With HSE06, we obtain for Sn₂AlNaP₄ in I4̄, #82 a calculated minimum direct band gap of 1.46 eV. Calculations on Zr₂HCl₄ in Pm, #6 with r2SCAN yield a square root of the Fermi-surface average of v_F² of 2.82 10⁵ m/s and an ω_p,max/ω_p,mid (r2SCAN) of 1.8.